DFT results

Task: estimate the DFT-PBEsol result for V_O× (site 2 of 2) in β-CuGaO2 (32-atom cell, μi = μi(pure element)).
Answer: ΔEf 2.74 eV

Task: estimate the PBEsol+D3(BJ) result for V_Ga× (next to 4 As) in Ga2AlAs2Sb [Imm2, no. 44] (30-atom cell, μi = μi(pure element)) (remark: doubtful: it includes the strain energy of another functional's geometry).
Answer: ΔEf 3.41 eV

Task: estimate the DFT-PBE result for Cu_i× in ordered Sn0.2Si0.8C [Cm, no. 8] (30-atom cell, μi = μi(pure element)) (remark: doubtful: it includes the strain energy of another functional's geometry).
Answer: ΔEf 5.33 eV

Task: estimate the optB88-vdW result for a neutral In vacancy (site 1 of 6) in In6PAs5 [P3m1] (36-atom cell, from the pure elements) (remark: doubtful: it includes the strain energy of another functional's geometry).
Answer: ΔEf 3.30 eV

Q: What does PET-OMat-S (machine-learned potential) give for V_In× (next to 1 P and 3 Sb) in In2GaP2Sb [P3m1, no. 156] (24-atom cell, μi = μi(pure element))?
A: The ΔEf is 0.98 eV.

Task: estimate the DFT-PBE result for V_Cl× in a sheet of CdCl2 (Cd-rich case, periodic cell with 36 atoms).
Answer: ΔEf 1.53 eV

Task: estimate the DFT-PBEsol result for Se_Te× in ordered CdS0.5Se0.25Te0.25 [Pm, no. 6] (32-atom cell, μi = μi(pure element)).
Answer: ΔEf -0.54 eV

Q: What does DFT-PBEsol give for P_C× in Nb2CP [P6_3/mmc, no. 194] (32-atom cell, μi = μi(pure element))?
A: The ΔEf is 1.01 eV.

Task: estimate the PET-OMat-S (machine-learned potential) result for V_Ge× in ordered Sn1.5Ge1.5N4 [R3, no. 146] (28-atom cell, μi = μi(pure element)).
Answer: ΔEf 6.81 eV

Task: estimate the revPBE result for V_Ta× in ordered Ta0.5Nb0.5N [Pmm2, no. 25] (32-atom cell, μi = μi(pure element)) (remark: doubtful: it includes the strain energy of another functional's geometry).
Answer: ΔEf 3.31 eV

Task: estimate the MACE-MPA-0 (machine-learned potential) result for a neutral S vacancy (6-fold site) in AgCrS2 [R3m] (28-atom cell, from the pure elements).
Answer: ΔEf 1.97 eV

Q: What does WC give for P_Sb× in In3NPSb [P3m1, no. 156] (24-atom cell, μi = μi(pure element)) (remark: doubtful: it includes the strain energy of another functional's geometry)?
A: The ΔEf is -0.72 eV.

Task: estimate the DFT-PBEsol result for V_C× (next to 4 Nb and 2 Ta) in ordered Ta0.5Nb0.5C [Pmma, no. 51] (32-atom cell, μi = μi(pure element)).
Answer: ΔEf 0.10 eV

Task: estimate the DFT-PBE result for a neutral Nb vacancy in HfTaNbC3 [P3m1] (24-atom cell, from the pure elements).
Answer: ΔEf 5.70 eV

Task: estimate the DFT-PBE result for a neutral S interstitial in Sn4S7Se [R3m] (24-atom cell, from the pure elements).
Answer: ΔEf 1.18 eV

Q: What does SevenNet-l3i5 (machine-learned potential) give for V_Zn× in ZnSiO3 [C2/m, no. 12] (30-atom cell, μi = μi(pure element))?
A: The ΔEf is 4.10 eV.

Q: What does PBE+D3(BJ) give for V_S× (site 2 of 3) in ordered MoS1.5Se0.5 [P3m1, no. 156] (24-atom cell, μi = μi(pure element))?
A: The ΔEf is 3.42 eV.

Task: estimate the DFT (r2SCAN) result for a neutral Ga vacancy (site 1 of 5) in Ga5AlAs6 [Pm] (24-atom cell, from the pure elements) (remark: doubtful).
Answer: ΔEf 3.63 eV

Task: estimate the LAK result for a neutral Mo-on-Zr antisite in ZrMoS4 [P-6m2] (24-atom cell, from the pure elements) (remark: doubtful: it includes the strain energy of another functional's geometry).
Answer: ΔEf 1.84 eV

Task: estimate the SCAN result for As_i× in marcasite-type RuAs2 (Ru-rich case, periodic cell with 24 atoms) (remark: doubtful: it includes the strain energy of another functional's geometry).
Answer: ΔEf 5.90 eV

Q: What does PBE+D3 give for S_N× in In2NS [R-3m, no. 166] (28-atom cell, μi = μi(pure element)) (remark: doubtful: it includes the strain energy of another functional's geometry)?
A: The ΔEf is -1.22 eV.

Task: estimate the LAK result for a neutral Se interstitial in SnSiS2Se2 [Pm] (24-atom cell, from the pure elements) (remark: doubtful: it includes the strain energy of another functional's geometry).
Answer: ΔEf 1.89 eV

Q: What does r2SCAN+rVV10 give for a neutral N interstitial in Cu2As [P4/nmm] (24-atom cell, Cu-rich) (remark: doubtful: it includes the strain energy of another functional's geometry)?
A: The ΔEf is 2.47 eV.

Q: What does DFT-PBEsol give for V_Sb× in La2SbBi [R-3m, no. 166] (28-atom cell, μi = μi(pure element))?
A: The ΔEf is 3.15 eV.